{"compound": "In5P3As2", "space_group": "I-4m2", "system": "(100) surface, 4.2 Å film", "method": "PBEsol", "E_vac − E_CBM [eV]": 3.64}
{"compound": "β-anhydrous magnesium chloride", "system": "sheet, 3-layer-thick film", "method": "rVV10", "E_vac − E_CBM [eV]": 2.57}